Formula; Symmetry; Method; Remark; Formation energy referenced to the P6/mmm phases of ZrB2 and ZrAl2 [meV/atom]
Zr4Al5B3; #187; r²SCAN+D3(BJ)-ATM; doubtful: the cell and its end members may not have kept one structure; 274.8